DFT results

crystal  space group  system  theory  remark  interaction energy of the pair (negative for attraction) [eV]
Ru4Al7Sb  P1  middle pair  LDA  doubtful: it includes the strain energy of another functional's geometry  -0.595
Ge₃Bi₁₀Se₂Te₂₁  P3  two dopants in close proximity  LDA  doubtful: it includes the strain energy of another functional's geometry  -0.523
Rb₁₃Ba₂Au₅Br₁₀  I4  dopants far apart  PBEsol  doubtful: the reference from which the result counts may be unsound  0.613
HfZr9Ga6O2  Amm2  close pair  PET-MAD-S 1.6 (machine-learned potential)  -  0.002
K₄Sc₂In₂PO₇  P1  middle dopant pair  r2SCAN  -  -2.644
BiSb₁₁Te₁₂  P3̄m1  middle dopant pair  r²SCAN+D3(BJ)  -  -0.001
Ag₄In₂B₂PSe₇  P1  dopants far apart  PBEsol+D3(BJ)  doubtful: it includes the strain energy of another functional's geometry  -0.020
Ti₅NbNi₆Ag₃  Cm  two dopants in close proximity  rev-vdW-DF2  doubtful: it includes the strain energy of another functional's geometry  0.009
Zr₃Ti₅PN₇  C222  middle dopant pair  r²SCAN+rVV10  doubtful  0.635
RuSi₇Ge₈  Cm  two dopants in close proximity  B1WC  doubtful: it includes the strain energy of another functional's geometry  0.221
Ba₃AlSb₂SO₈  Cm  middle dopant pair  r2SCAN  doubtful: the cells may differ in a second way, such as a distortion that only some of them made, so their differences needn't come from the stated change  -1.513
Ag₄Cu₄PO₅  C2  two dopants in close proximity  HSE06  doubtful: it includes the strain energy of another functional's geometry  -9.221
Ga₁₁GeSe₆S₆  P31m  two dopants in close proximity  MACE-MPA-0+D3(BJ) (machine-learned potential)  -  -0.263
Sc₄InGaON₅  Cm  dopants far apart  r2SCAN  -  0.188
Ca₄LaY₃Te₇S  P1  two dopants in close proximity  r²SCAN+SOC  doubtful: it includes the strain energy of another functional's geometry  -0.139
Al₂In₁₃Ga₉Se₂₄  P31m  two dopants in close proximity  rVV10  -  0.177